Calculated properties

Formula  Symmetry  Method  Elastic tensor component C44 [GPa]  Poisson's ratio νH in the Hill approximation  Longitudinal sound speed in the polycrystalline material [km s⁻¹]  Speed of sound (shear waves, polycrystal) [km s⁻¹]  Debye temperature derived from elastic moduli [K]
Y2CuAl3  P3m1, #156  PET-OMat-S (machine-learned potential)  64.17  0.215  5.752  3.466  416.2
Pd4Au4Ag  I4/mmm  EAM (force field)  55.75  0.397  3.786  1.563  209.4